Q: What does r2SCAN give for monoclinic Pd8Sn2P in C2/m?
A: The σ_abs/V for a small spherical nanoparticle in water at λ = 400–700 nm is 20 μm²/μm³ and the σ_abs/V for a small spherical nanoparticle in water at λ = 700–1350 nm is 5.1 μm²/μm³.

Task: estimate the r2SCAN result for rhombohedral Sc2Cu2Zn15 in R-3m.
Answer: σ_abs/V for a small spherical nanoparticle in water at λ = 400–700 nm 12 μm²/μm³ and σ_abs/V for a small spherical nanoparticle in water at λ = 700–1350 nm 5.2 μm²/μm³